Calculated properties

r²SCAN+rVV10 predicts that wurtzite GaN co-doped with Be (4.17% of cation sites) and Zr (4.17% of cation sites) (stress-free, one quasi-random Ga44Be2Zr2N48 cell) has an average Born effective charge of N perpendicular to the c axis of -2.66 e and a mean BEC of N along c of -2.80 e.